Computed values

Formula & Space group & Case & Theory & Remark & Result \\
\hline
diamond cubic Si & Fd-3m, No. 227 & C–F defect pair (C_Si–F_i), μ_tot(q = +1) = 0 μB, μ_tot(q = 0) = 1 μB & HSE06 & one charge is never the lowest (negative U); from an extrapolated curve; such values missed their lab check & relaxation energy (charge 0, from the geometry of charge +1) 0.10 eV; Huang Rhys factor (charge 0, from the geometry of charge +1) 4.3 \\
SiH2(NEt2)2 adsorbed on bare bixbyite In2O3(111) & - & molecular adsorbate, areal density 0.56 nm⁻² & r2SCAN+rVV10 & at best metastable, as a reacted form is lower in r2SCAN+rVV10 & shortest bond from adsorbate N to surface In 2.28 Å; shortest bond from adsorbate Si to surface O 1.73 Å; largest change in Si-N bond length on adsorption 0.225 Å; largest change in C-N bond length on adsorption 0.029 Å; largest change in Si-H bond length on adsorption 0.017 Å \\
bare AlN(10-10) & - & surface Al atom (bonded to 3 N, and to C of the adsorbate; level with the adsorbate-free surface's top heavy atom; one of 2 alike) beside adsorbed Pt(MeCp)Me3 (with a ligand detached from its metal), coverage 1.08 per nm² & HSE06 ΔSCF on r2SCAN+rVV10 geometries & its lab check passed, but had no case like this; partly dissociated, with a bond stretched by over 18% & core-level Al 2p3/2 binding-energy shift (relative to the substrate's own line) 0.03 eV \\
interstitial boron just below the aluminum-terminated (110) surface of Al3Ti & - & B in its lowest-energy position at depths up to 2.15 Å, 1.4 atoms nm⁻² & rev-vdW-DF2 & - & vibrational frequency of B in the fixed host (lowest of three modes) 490 cm⁻¹; vibrational frequency of B in the fixed host (middle of three modes) 601 cm⁻¹; vibrational frequency of B in the fixed host (highest of three modes) 652 cm⁻¹ \\